DFT results

amorphous InGaZnO4 (cooled at 3 K/ps), O atom (bonded to 1 In, 1 Ga and 2 Zn; 3.32 Å from the defect) at an O vacancy holding one H (charge +1; as H on metal; the missing O was bonded to 1 In and 2 Ga; nearest metals Ga at 1.5 Å, Ga at 2.0 Å, In at 2.5 Å, In at 3.2 Å and Ga at 3.6 Å) by r2SCAN (remark: such values missed their lab check; a learned potential made the glass; includes a lasting rearrangement of the glass) => C_Q(¹⁷O) -3.41 MHz, electric-field-gradient (EFG) asymmetry η 0.52
non-crystalline In–Ga–Zn oxide with [In]:[Ga]:[Zn] = 1:1:2, O atom (bonded to 2 In, 1 Ga and 1 Zn; 3.70 Å from the defect) at interstitial H (charge -1; as a hydroxyl; nearest metals Zn at 2.5 Å, In at 2.6 Å, Zn at 2.6 Å, Zn at 2.9 Å and Zn at 3.0 Å) by LAK on r²SCAN geometries (remark: such values missed their lab check; a learned potential made the glass; it may ionize in a larger cell; metals trap two of the electrons, and in HSE06 such forms are almost never as stable as charge +1; includes a lasting rearrangement of the glass; the sign means little, as η is near 1) => C_Q(¹⁷O) 2.69 MHz
non-crystalline In–Ga–Zn oxide with [In]:[Ga]:[Zn] = 1:3:2, O atom (bonded to 3 Ga; 3.02 Å from the defect) at an O vacancy holding one H (charge -1; as H on metal; the missing O was bonded to 1 In, 1 Ga and 2 Zn; nearest metals Zn at 1.4 Å, Ga at 1.6 Å, Zn at 2.3 Å, In at 2.4 Å and Ga at 3.4 Å) by LAK on r²SCAN geometries (remark: such values missed their lab check; a learned potential made the glass; it may ionize in a larger cell; metals trap two of the electrons, and in HSE06 such forms are almost never as stable as charge +1) => C_Q(¹⁷O) 5.44 MHz
amorphous In-Ga-Zn oxide (In:Ga:Zn = 4:2:3), O atom (bonded to 1 In, 1 Ga and 2 Zn at 1.85 to 2.28 Å), defect-free, quenched sample 5 by r²SCAN with semicore states (remark: such values missed their lab check; a learned potential made the glass) => C_Q(¹⁷O) 2.75 MHz
non-crystalline In–Ga–Zn oxide with [In]:[Ga]:[Zn] = 5:1:3, O atom (bonded to 1 In, 1 Ga and 2 Zn at 1.83 to 2.31 Å), defect-free, quenched sample 4 by LAK on r²SCAN geometries (remark: such values missed their lab check; a learned potential made the glass) => C_Q(¹⁷O) 2.48 MHz
non-crystalline In–Ga–Zn oxide with [In]:[Ga]:[Zn] = 4:1:1, O atom (bonded to 2 In and 1 Ga at 1.84 to 2.32 Å), defect-free, quenched sample 4 by LAK on r²SCAN geometries (remark: such values missed their lab check; a learned potential made the glass; the sign means little, as η is near 1) => C_Q(¹⁷O) 3.07 MHz
non-crystalline In–Ga–Zn oxide with [In]:[Ga]:[Zn] = 2:1:1, O atom (bonded to 3 In; 2.75 Å from the defect) at an O vacancy holding one H (charge +1; as H on metal; the missing O was bonded to 2 In and 2 Zn; nearest metals Zn at 1.8 Å, Zn at 2.0 Å, In at 2.3 Å, In at 2.6 Å and Ga at 3.4 Å) by HSE06 on r²SCAN geometries (remark: such values missed their lab check; a learned potential made the glass; the sign means little, as η is near 1) => C_Q(¹⁷O) 3.94 MHz
non-crystalline In–Ga–Zn oxide with [In]:[Ga]:[Zn] = 1:2:1, O atom (bonded to 1 In, 1 Ga and 1 Zn; 3.00 Å from the defect) at an O vacancy (charge +2; the missing O was bonded to 3 Ga; nearest metals Ga at 2.0 Å, Ga at 2.1 Å, Ga at 2.2 Å, Zn at 2.7 Å and Zn at 3.1 Å) by LAK on r²SCAN geometries (remark: such values missed their lab check; a learned potential made the glass) => C_Q(¹⁷O) 5.45 MHz
amorphous In-Ga mixed oxide with a molar In-to-Ga ratio of 3:1, O atom (of a hydroxyl; neighbours In at 2.18 Å (which has 6 O), In at 2.21 Å (5 O), In at 2.24 Å (6 O); H at 0.988 Å; 0.99 Å from the defect) at interstitial H (charge +1; as a hydroxyl; nearest metals In at 2.5 Å, In at 2.6 Å, In at 2.8 Å, In at 2.9 Å and In at 2.9 Å) by LAK on r²SCAN geometries (remark: such values missed their lab check; a learned potential made the glass) => C_Q(¹⁷O) -5.24 MHz, electric-field-gradient (EFG) asymmetry η 0.24
non-crystalline In–Ga–Zn oxide with [In]:[Ga]:[Zn] = 2:3:1, O atom (of a hydroxyl; neighbours Ga at 1.86 Å (which has 4 O), Ga at 2.18 Å (5 O); H at 0.990 Å; 0.99 Å from the defect) at interstitial H (charge -1; as a hydroxyl; nearest metals Ga at 2.5 Å, Ga at 2.6 Å, Ga at 2.6 Å, In at 2.9 Å and In at 2.9 Å) by HSE06 on r²SCAN geometries (remark: such values missed their lab check; a learned potential made the glass; it may ionize in a larger cell; metals trap two of the electrons, and in HSE06 such forms are almost never as stable as charge +1) => C_Q(¹⁷O) 5.14 MHz, electric-field-gradient (EFG) asymmetry η 0.83
non-crystalline In–Ga–Zn oxide with [In]:[Ga]:[Zn] = 3:1:1, O atom (bonded to 2 In and 1 Ga; 3.04 Å from the defect) at an O vacancy holding one H (charge -1; as H on metal; the missing O was bonded to 2 In and 2 Zn; nearest metals Zn at 2.0 Å, In at 2.3 Å, In at 2.4 Å, Ga at 2.5 Å and Zn at 2.6 Å) by r2SCAN (remark: such values missed their lab check; a learned potential made the glass; it may ionize in a larger cell; metals trap two of the electrons, and in HSE06 such forms are almost never as stable as charge +1) => C_Q(¹⁷O) 3.26 MHz, electric-field-gradient (EFG) asymmetry η 0.55
amorphous form of Ga$_{2}$O$_{3}$, O atom (bonded to 3 Ga at 1.84 to 1.92 Å) (the highest in coupling of 3 such), defect-free, quenched sample 4 by HSE06 on r²SCAN geometries (remark: such values missed their lab check; a learned potential made the glass) => C_Q(¹⁷O) 6.34 MHz